First-principles data

Within DFT-HSE06, a neutral Ga-on-Co antisite (Ga_Co) in tetragonal Y2Co2Ga (space group #127) (periodic cell with 30 atoms) is found to have a density of states within about 0.4 eV of the Fermi level of 0.489 states/eV per atom, a spin polarisation near the Fermi level of -12.39 %, a net spin moment of the cell of 10.79 μB and a largest spin moment on one atom of 1.731 μB.

tetragonal Sc5SiS4 (space group #87) was studied in DFT-PBEsol, where its density of states within about 0.4 eV of the Fermi level equals 0.410 states/eV per atom.

Within GW (G₀W₀@r2SCAN), a neutral Si interstitial in Ge5Si3 (space group Amm2) (48-atom cell) is found to have a calculated widest gap near the Fermi level of 0.542 eV and a calculated gap between filled and empty levels of 0.542 eV.

Within DFT-PBEsol, neutral interstitial C (C_i) in tetragonal TiCo2Al5 (space group #139) (supercell size: 32 atoms, reference: pure elements) is found to have a defect formation energy of 0.14 eV.

Within PET-OMAD-S (machine-learned potential), the (001) surface of SrZnSb2 (space group Pnma) (11.0 Å film) is found to have a surface energy of 0.60 J/m2.

Within DFT (LDA), a two-dimensional crystal of monoclinic ZrTi2Sn2Se10 (space group #12) (1-layer) is found to have an ionization energy of 5.73 eV.

Within DFT-HSE06, a neutral S interstitial in FeIn2S4 (space group I-42m) (35-atom cell, from the pure elements) (remark: doubtful: it includes the strain energy of another functional's geometry) is found to have a defect formation energy of 1.86 eV.

A sheet of Co2TeO3Cl2 (space group P21/m) (2 layers) was studied in HISS, where its net moment equals 0.75 μB/atom.

Within HSE03, orthorhombic TiNb2Ge6 (space group #21) is found to have a density of states within about 0.4 eV of the Fermi level of 0.269 states/eV per atom.

Within DFT-HSE06, monoclinic Ba2Sc2Au2Te5Se (space group #6) is found to have an energy of formation of -1.37 eV/atom.

Within PET-MAD-S 1.6 (machine-learned potential), tetragonal Cu2SeTe (space group #122) is found to have a volume of 22.4 Å³/atom.

Within PBEsol+DMFT, Cu incorporated on the Ni sublattice (Cu_Ni) (site 1 of 3) in orthorhombic Fe3CoPtNi3 (space group #69) (dopant: Cu, 16.7%) is found to have a largest lasting moment of a d shell in the paramagnet of 2.360 μB and a largest instantaneous moment of a d shell of 2.655 μB.

Within DFT (LDA), Si substituting for In in InGaAlSb3 (space group P2) (1 in 4) (remark: doubtful: it includes the strain energy of another functional's geometry) is found to have a substitution energy of 1.05 eV.

A neutral Mo vacancy defect (Vac_Mo) (site 3 of 4) in rhombohedral Mo4C3 (space group #160) (periodic cell with 28 atoms) was studied in DFT-HSE06, where its density of states within about 0.4 eV of the Fermi level equals 0.439 states/eV per atom.

Within DFT-r2SCAN, the (10-10) surface of CuAuO2 (space group P63/mmc) (10.3 Å film) is found to have a mean distance to the nearest neighbour of 1.932 Å, a distance between the film's outermost nuclei of 9.660 Å and a shortest distance between two atoms of 1.901 Å.

Within DFT-r2SCAN, a (100) slab of tetragonal Zr2AuAl2 (space group #127) (19.7-Å-thick slab) is found to have a mean distance to the nearest neighbour of 2.675 Å, a distance between the film's outermost nuclei of 18.70 Å and a shortest distance between two atoms of 2.522 Å.

Within MS-PBEl, Zr incorporated on the Hf sublattice (Zr_Hf) in tetragonal HfNi2Si2 (space group #129) (1 out of 8) (remark: doubtful: it includes the strain energy of another functional's geometry) is found to have a substitution energy of -0.34 eV.

A neutral Zr vacancy defect (Vac_Zr) (next to 4 Hf and 8 Zr) in tetragonal HfZr6In (space group #123) (supercell size: 32 atoms, reference: pure elements) was studied in DFT-HSE06 (remark: doubtful: it includes the strain energy of another functional's geometry), where its defect formation energy equals 2.85 eV.

Within DFT-PBEsol, In5PAs4 (space group Imm2) is found to have a volume of 27.7 Å³/atom.

Within DFT-HSE06, TaMo3W4B4 (space group Amm2) (remark: doubtful: it includes the strain energy of another functional's geometry) is found to have an energy of mixing from TaWB and MoWB in the P4/mbm structure of -2.450 meV/atom.

Within r2SCAN+D3(BJ), a (11-20) slab of hexagonal YAlCO (space group #186) (8.6-Å-thick slab) is found to have an ionization energy of 3.46 eV.

A two-dimensional crystal of monoclinic HfZrS2Se2 (space group #11) (2L) was studied in HSE06+D3, where its ionization energy equals 6.45 eV.

Within DFT-PBEsol, W2MoCrC4 (space group P-62m) is found to have a density of states within about 0.4 eV of the Fermi level of 0.341 states/eV per atom.

Within PET-OMAD-S+D3(BJ) (machine-learned potential), orthorhombic SrCaAuN (space group #63) is found to have a bulk modulus of 65 GPa.

monoclinic Cr2In4SeS7 (space group #8) was studied in PBEsol+DMFT, where its largest lasting moment of a d shell in the paramagnet equals 3.503 μB and its largest instantaneous moment of a d shell equals 3.692 μB.

orthorhombic strontium metasilicate (space group #33) was studied in DFT-HSE06, where its calculated widest gap near the Fermi level equals 6.039 eV and its calculated gap between filled and empty levels equals 6.039 eV.

Within r2SCAN+SOC, rhombohedral Sc3Ru3ZnGa8 (space group #160) (closely spaced dopants) is found to have a density of states within about 0.4 eV of the Fermi level of 0.359 states/eV per atom.

A (100) slab of tetragonal Hf2TiNbN4 (space group #119) (4.4-Å-thick slab) was studied in DFT-r2SCAN, where its density of states within about 0.2 eV of the Fermi level equals 0.443 states/eV per atom.

A neutral Au-on-Se antisite in Cs5AuO2Se (space group P4/mmm) (36-atom cell) was studied in DFT-r2SCAN, where its net spin moment of the cell equals 1 μB and its largest spin moment on one atom equals 0.062 μB.

tetragonal HfFeGe (space group #139) was studied in OFR2, where its net moment equals 0.57 μB/atom.

A (110) slab of tetragonal YSc8 (space group #139) (6.9-Å-thick slab) was studied in MS1 (remark: doubtful: it includes the strain energy of another functional's geometry), where its surface energy equals 1.19 J/m2.

Within DFT (LDA), a (110)-oriented film of CuAl5 (film thickness ~9 Å, {111}-oriented with respect to the parent cubic axes, Ga in place of the outermost Al) is found to have a density of states within about 0.2 eV of the Fermi level of 0.383 states/eV per atom.